Simulation summary

Within r2SCAN, a neutral tin-site vacancy (site 1 of 3) in AuCu2Sn3 in #164 (cell size N_atoms = 36) is found to have a density of states within about 0.4 eV of the Fermi level of 0.342 states/eV per atom.
Within GAM, the (010) Au4Cu5Zn surface in #12 (3.9 Å thick) is found to have a work function of 4.6 eV.
Within TASK, Cs2RbNa15As6 in #157 is found to have a hole mass (harmonic mean over directions) of 1.012 m_e and a median energy of the optical transitions of 4.776 eV.
Sr3TaTi2O9 in #164 was studied in r2SCAN+D3(BJ)-ATM, where its density of states within about 0.4 eV of the Fermi level equals 0.203 states/eV per atom.
Br substituting for Te (site 3 of 3) in Ag3VTe4 in Pmn21 (1 in 16) was studied in PBEsol, where its net spin moment of the cell equals 1 μB and its largest spin moment on one atom equals 0.931 μB.
Within HSE06, the (110) Y8C4Bi surface in #12 (10.4 Å thick) (remark: doubtful: it includes the strain energy of another functional's geometry) is found to have a surface energy of 1.2 J/m².
Within PET-MAD-S 1.6 (machine-learned potential), CsKPb2Br6 in Amm2 is found to have a bulk modulus of 19 GPa.
Antimony replacing zirconium in AlB2-type ZrB2 in #191 (substituted fraction x = 1/8) was studied in r2SCAN, where its density of states within about 0.4 eV of the Fermi level equals 0.161 states/eV per atom.
Within HSEsol, In3Se2 in #43 is found to have a calculated band gap of 0.0 eV.
FrK2As in #225 was studied in PET-MAD-S 1.6 (machine-learned potential) (remark: without LO-TO splitting), where its top optical phonon equals 114 cm⁻¹.
RbMgAgTe2 in #119 was studied in r2SCAN, where its calculated band gap equals 2.0 eV.
the (001) SrGeN2 surface in #14 (10.5 Å thick) was studied in SCAN+rVV10, where its calculated band gap equals 1.7 eV.
Within LDA, neutral interstitial phosphorus in Y8As3PS3 in #166 (cell size N_atoms = 30) is found to have a density of states within about 0.4 eV of the Fermi level of 0.332 states/eV per atom.
Within PBEsol, CsOsNO3 in #62 is found to have an energy of formation of -1.0 eV per atom.
Within HSE06, a slab cut parallel to the (110) plane of Zr2MnRh (t ≈ 11 Å, outermost Mn atoms replaced with Ti) is found to have a net moment of 0.2 μB per atom.
Within HSEsol, Ti4Nb2CN5 in #12 is found to have a calculated band gap of 0.0 eV.
Within HSE06, Ti2PtAl3 in #65 is found to have a calculated band gap of 0.0 eV.
The (100) surface of V4Ru4Ir5 in I4/m (9.7 Å film) was studied in HSE12s, where its calculated band gap equals 0.0 eV.
the (100) Mg2HfO4 surface in #12 (21.1 Å thick) was studied in LDA, where its electron affinity equals 2.6 eV.
Within SG4, Au4Ag5In in #12 (remark: doubtful: it includes the strain energy of another functional's geometry) is found to have an energy of formation of -0.1 eV per atom.
Hafnium replacing niobium in L21 NbNi2Ga (substituted fraction x = 1/8) was studied in PBEsol, where its density of states within about 0.4 eV of the Fermi level equals 0.668 states/eV per atom.
the (100) SrPb2F6 surface in #71 (8.3 Å thick) was studied in HSE06, where its calculated band gap equals 6.0 eV.
tetragonal CsReO4 in #141 was studied in PBEsol, where its volume equals 21 Å³ per atom.
A sheet of Hf2STe3 in C2/m (1 layer) was studied in rVV10, where its cleavage energy equals 0.3 J/m².